1. gaseous Si(vinyl)3, name: trivinylsilicon: ωB97M-V//ωB97X-D3(BJ) (remark: not checked against measurements) vertical ionisation energy (VIE) 6.56 eV, adiabatic ionization potential 5.92 eV, electron affinity (vertical) 0.80 eV, adiabatic electron affinity EA_ad 1.35 eV, E(neutral) − E(anion) at the anion's equilibrium geometry 1.89 eV